B2GP-PLYP-D3(BJ)//ωB97X-D3(BJ) run on gaseous ZrCp(OH)2, name: (cyclopentadienyl)dihydroxozirconium (remark: not checked against measurements) finished: ionisation energy (vertical) = 5.96 eV, adiabatic IP = 5.91 eV
CCSD(T)//ωB97X-D3(BJ) run on gaseous NiCl2(PH3), name: dichloro(phosphine)nickel (remark: not checked against measurements) finished: ionisation energy (vertical) = 9.74 eV, EA (vertical) = 2.45 eV, EA (adiabatic) = 2.68 eV, first VDE of the corresponding monoanion = 3.01 eV
r2SCAN-D4//ωB97X-D3(BJ) run on gaseous SeOBr2, name: dibromooxoselenium (remark: not checked against measurements) finished: ionisation energy (vertical) = 10.38 eV, adiabatic IP = 10.28 eV, EA (vertical) = 1.36 eV, EA (adiabatic) = 3.01 eV, first VDE of the corresponding monoanion = 4.10 eV
CCSD(T)//ωB97X-D3(BJ) run on gaseous CH3I, name: iodomethane finished: ionisation energy (vertical) = 9.43 eV, adiabatic IP = 9.36 eV
B2GP-PLYP-D3(BJ)//ωB97X-D3(BJ) run on gaseous Hf(SiMe3)(OMe)3, name: trimethoxo(trimethylsilyl)hafnium (remark: not checked against measurements) finished: ionisation energy (vertical) = 7.58 eV, adiabatic IP = 6.88 eV
PBE0-D3(BJ)//ωB97X-D3(BJ) run on gaseous NbF5(NH3), name: amminepentafluoroniobium (remark: not checked against measurements) finished: ionisation energy (vertical) = 12.99 eV, first adiabatic ionization energy (cation fragmented but still loosely held together) = 10.40 eV, EA (vertical) = 0.57 eV, EA (adiabatic) = 1.23 eV, first VDE of the corresponding monoanion = 1.93 eV
B2GP-PLYP-D3(BJ)//ωB97X-D3(BJ) run on gaseous In(OAc), name: (acetato)indium (remark: not checked against measurements) finished: ionisation energy (vertical) = 8.99 eV, adiabatic IP = 8.84 eV, EA (vertical) = 0.11 eV, EA (adiabatic) = 0.19 eV, first VDE of the corresponding monoanion = 0.35 eV
r2SCAN-D4//ωB97X-D3(BJ) run on gaseous Mn(CO)4, name: tetracarbonylmanganese (remark: not checked against measurements; a ground state's spin is unsure) finished: ionisation energy (vertical) = 7.92 eV, EA (vertical) = 1.74 eV
r2SCAN-D4//ωB97X-D3(BJ) run on gaseous CBr, name: bromomethylidyne radical (remark: not checked against measurements) finished: ionisation energy (vertical) = 9.09 eV, EA (vertical) = 1.30 eV, EA (adiabatic) = 1.62 eV, first VDE of the corresponding monoanion = 1.94 eV
r2SCAN-D4//ωB97X-D3(BJ) run on gaseous WCl4, name: tungsten tetrachloride (remark: not checked against measurements) finished: ionisation energy (vertical) = 8.20 eV, adiabatic IP = 7.96 eV, EA (vertical) = 1.40 eV, EA (adiabatic) = 1.97 eV, first VDE of the corresponding monoanion = 2.60 eV
r2SCAN-D4//ωB97X-D3(BJ) run on gaseous GeMe(NH2), name: amido(methyl)germanium (remark: not checked against measurements) finished: ionisation energy (vertical) = 8.41 eV, adiabatic IP = 8.04 eV
PBE0-D3(BJ)//ωB97X-D3(BJ) run on gaseous ZnCl(OiPr), name: chloro(isopropoxo)zinc (remark: not checked against measurements) finished: ionisation energy (vertical) = 9.61 eV, EA (adiabatic) = 0.79 eV, first VDE of the corresponding monoanion = 2.18 eV
CCSD(T)//ωB97X-D3(BJ) run on gaseous HfEtCl3, name: trichloro(ethyl)hafnium (remark: not checked against measurements) finished: ionisation energy (vertical) = 9.96 eV, adiabatic IP = 9.12 eV, EA (vertical) = 0.07 eV, EA (adiabatic) = 0.76 eV, first VDE of the corresponding monoanion = 1.76 eV
PBE0-D3(BJ)//ωB97X-D3(BJ) run on gaseous CF3SO3H, name: trifluoromethanesulfonic acid finished: ionisation energy (vertical) = 12.37 eV, adiabatic IP = 11.25 eV
PBE0-D3(BJ)//ωB97X-D3(BJ) run on gaseous LuH, name: lutetium monohydride (remark: not checked against measurements) finished: ionisation energy (vertical) = 6.62 eV, adiabatic IP = 6.60 eV
PBE0-D3(BJ)//ωB97X-D3(BJ) run on gaseous Co(OH), name: hydroxocobalt (remark: not checked against measurements; not a one-electron transition, so may not be a spectrum's first strong band) finished: ionisation energy (vertical) = 8.00 eV